Calculated properties

A sheet of InGaSSe (-1.5% biaxial strain in its plane) was studied in HSE06 (remark: doubtful), where its electron affinity equals 3.6 eV.
Within PBE+D3(BJ), a sheet of InGaS2 (+1.5% uniaxial strain in its plane, at right angles to a shortest lattice vector) (remark: doubtful) is found to have an electron affinity of 4.3 eV.
A two-dimensional structure of Mo1 S1 Se1 was studied in PBE (remark: doubtful), where its electron affinity equals 4.5 eV.
A sheet of BiSbSe3 was studied in HSE06, where its electron affinity equals 4.8 eV.
Within PBEsol+D3, a two-dimensional structure of In1 S1 (+3% biaxial strain in its plane) is found to have an electron affinity of 4.7 eV.
Within PBEsol, a two-dimensional structure of As1 Br1 Zr1 (+1% biaxial strain in its plane) (remark: doubtful) is found to have an electron affinity of 4.4 eV.
A sheet of Ge4Te3Se was studied in HSEsol, where its electron affinity equals 3.4 eV.
Within PBE, a two-dimensional structure of Hf2 Se6 Ti1 (+2% uniaxial strain in its plane, at right angles to a shortest lattice vector, other dimensions held) is found to have an electron affinity of 5.2 eV.
Within PBE, a sheet of Ga4Se3S (remark: doubtful) is found to have an electron affinity of 4.1 eV.
Within PBEsol, a two-dimensional structure of Se2 Sn1 (on the lattice of SnS2) is found to have an electron affinity of 5.0 eV.
Within PBE, a sheet of Pt2SSe3 (+2% biaxial strain in its plane) (remark: doubtful) is found to have an electron affinity of 4.3 eV.
A two-dimensional structure of Ge1 S3 Se3 Sn2 was studied in HSEsol (remark: doubtful), where its electron affinity equals 5.4 eV.
Within PBEsol, a sheet of Bi2As2SeTe5 (remark: doubtful) is found to have an electron affinity of 4.4 eV.
Within HSE06@PBE, a two-dimensional structure of Bi4 Se1 Te5 (+2% uniaxial strain along a shortest lattice vector) (remark: doubtful) is found to have an electron affinity of 4.6 eV.
A two-dimensional structure of H2 Mn1 O2 was studied in PW91, where its electron affinity equals 1.2 eV.
Within LDA, a two-dimensional structure of Sb2 Te3 is found to have an electron affinity of 4.5 eV.
A two-dimensional structure of Sb1 Sc1 Se2 Te1 was studied in HSE06 (remark: doubtful), where its electron affinity equals 4.6 eV.
Within PW91, a sheet of InSb3Te6 (remark: doubtful) is found to have an electron affinity of 4.8 eV.
A sheet of NbReS4 was studied in PBEsol, where its electron affinity equals 4.6 eV.
A two-dimensional structure of Hf1 S1 Te1 (+1.2% biaxial strain in its plane) was studied in r2SCAN (remark: doubtful), where its electron affinity equals 4.6 eV.
A sheet of InGaTe2 was studied in HSEsol, where its electron affinity equals 3.9 eV.
Within WC, a two-dimensional structure of Cl3 I3 Pb1 Ti1 is found to have an electron affinity of 5.1 eV.
Within HSE06@PBE, a two-dimensional structure of Al4 S1 Se3 is found to have an electron affinity of 3.6 eV.
Within r2SCAN, a two-dimensional structure of Br1 I1 Pb1 (remark: doubtful) is found to have an electron affinity of 3.6 eV.